Calculated properties

Crystal  Symmetry  Case  experimental value  Functional  Remark  Surface energy [J/m2]
CoMnCTe  Pmn21  (100) surface, 7.4 Å film  -  PBEsol  -  1.14
(010)-oriented ordered Cd0.75Zn0.25S0.5Se0.5 surface  Cm  4.1-Å-thick slab  -  PET-OMAD-S (machine-learned potential)  -  0.31
Rb2S3  Cmc21  (100) surface, 3.7 Å film  -  PBE+D3(BJ)  doubtful: it includes the strain energy of another functional's geometry  0.37
(001)-oriented SnCuAg surface  I4/mmm  13.3-Å-thick slab  -  PBEsol  -  0.89
(111)-oriented Au surface  -  7.1-Å-thick slab  Au (Fm-3m): mean surface energy = 1.41 J/m² (near melting point)  LDA (VWN)  doubtful: it includes the strain energy of another functional's geometry  1.25
Te2GeO6  P21/c  (010) surface, 10.3 Å film  -  SevenNet-l3i5 (machine-learned potential)  -  0.66
Hg2ZnTe3  Imm2  (010) surface, 13.7 Å film  -  revPBE+D3(BJ)  doubtful: it includes the strain energy of another functional's geometry  0.34
(100)-oriented PtZrSi2 surface  Pmn21  4.1-Å-thick slab  -  PBEsol  -  1.48
Y2O3  R-3c  (0001) surface, 10.1 Å film  Y2O3 (cubic, Ia-3): mean surface energy = 1.66 J/m² (surface enthalpy)  MACE-MPA-0+D3(BJ) (machine-learned potential)  -  1.69
Ta4InTe4Se4  F-43m  (001) surface, 16.8 Å film  -  r2SCAN  -  0.18
(11-20)-oriented NiAs-type SnPt surface  -  8.2-Å-thick slab  -  LDA  doubtful: it includes the strain energy of another functional's geometry  1.35
(10-10)-oriented NiCo2Si6 surface  P-3m1  13.0-Å-thick slab  -  MACE-MPA-0 (machine-learned potential)  -  1.64
(001)-oriented Al2Ga surface  I4/mmm  11.7-Å-thick slab  -  revPBE  doubtful: it includes the strain energy of another functional's geometry  0.85
(0001)-oriented Ge surface  P63/mmc  5.0-Å-thick slab  Ge (Fd-3m): surface energy = 1.06 J/m² ({111} implied)  LDA (VWN)  doubtful: it includes the strain energy of another functional's geometry  0.41
(11-20)-oriented ordered Mg0.5Zn0.5S0.5Se0.5 surface  P3m1  16.1-Å-thick slab  -  PBE  -  0.29
(10-10)-oriented AlTa surface  R-3m  6.8-Å-thick slab  -  EAM (force field)  -  1.42
(0001)-oriented Nb3Te4 surface  P63/m  5.5-Å-thick slab  -  MACE-MPA-0 (machine-learned potential)  -  0.62
(11-20)-oriented ZnGaScO4 surface  R3m  8.2-Å-thick slab  -  LDA  doubtful: it includes the strain energy of another functional's geometry  1.47
(010)-oriented TiSiN2O surface  Cc  8.7-Å-thick slab  -  LDA  doubtful: it includes the strain energy of another functional's geometry  1.71
(0001)-oriented SnO2 surface  P3121  6.4-Å-thick slab  -  r2SCAN  -  1.00
(110)-oriented bcc Li surface  -  4.9-Å-thick slab  -  PET-MAD-S 1.6 (machine-learned potential)  -  0.52
(110)-oriented B2 AlNi surface  -  12.2-Å-thick slab  -  PBE  doubtful: it includes the strain energy of another functional's geometry  1.52
VN  F-43m  (110) surface, 10.8 Å film  -  PBE  -  1.41
(010)-oriented α-LiBO2 surface  -  10.9-Å-thick slab  -  PBEsol  -  0.61